Calculated properties

| crystal | system | functional | remark | Si 2p binding energy shift with respect to the same atom without the defect [eV] |
|---|---|---|---|---|
| 4H-SiC(11-20)/SiO2 interface structure | Si atom (bonded to 4 C at 1.87 to 1.93 Å; 3.0 Å from the defect's centre; 3.8 Å into the 4H-SiC from the interface) at a Si vacancy (charge +1; spin moment 1 μB; 2.2 Å into the 4H-SiC from the interface) in a stack | PBEsol ΔSCF on HSE06 geometries | atoms' shifts narrowly missed their lab check; one small model of the interface; the mean of any spin-split line; includes a wider rearrangement of the stack; atoms move off their sites; the frozen core made Si's shifts 12% too large in test molecules | 0.46 |